Crystal  Symmetry  Functional  n for E ∥ (θ = 1° from z, φ = 0° from x)  Refractive index for light polarized along the a axis  Refractive index for polarisation parallel to the b-axis
Al<sub>4</sub>P<sub>6</sub>S<sub>18</sub>  #5  r2SCAN  2.036  2.544  2.545